MnCuRbSe2 (I-4m2, #119) | r²SCAN | heat of formation: -0.96 eV/atom
Ti2ReIr (Fm-3m) | r²SCAN | heat of formation: -0.84 eV/atom
ZnSiTe3 (C2/m, #12) | vdW-DF3-opt2 | heat of formation: -0.10 eV/atom
Hf5Cs4O12 (P-3m1, #164) | r2SCANh | heat of formation: -3.10 eV/atom
CrSc2MnN4 (C2, #5) | HSE06+D3 | heat of formation: -1.42 eV/atom
Y2CaNaF9 (P-3, #147) | r2SCAN0 | heat of formation: -4.32 eV/atom
Be2LiNaAs2 (P4/nmm, #129) | r2SCAN+rVV10 | heat of formation: -0.54 eV/atom
GdRhC6 (P-3m1) | r²SCAN | heat of formation: -0.05 eV/atom
V2OS2 (I4/mmm, #139) | r²SCAN | heat of formation: -1.56 eV/atom
Tl3Li2NaF12 (P3, #143) | r²SCAN | heat of formation: -2.38 eV/atom
AuBa3O2I3 (R32, #155) | PBE | heat of formation: -1.86 eV/atom
perovskite OsNaO3 | PBE | heat of formation: -1.25 eV/atom